Computed values

orthorhombic Ta2MoZnGa intermetallic (space group Pmc21) / DFT (PBEsol) (remark: doubtful: the cell and its end members may not have kept one structure) / energy of mixing from Ta2MoGa2 and Ta2MoZn2 in the P4/mbm structure -33.26 meV/atom
orthorhombic Ta4Mo2Zn3Ga intermetallic (space group Amm2) / AM05 (remark: doubtful: it includes the strain energy of another functional's geometry) / energy of mixing from Ta2MoGa2 and Ta2MoZn2 in the P4/mbm structure -24.76 meV/atom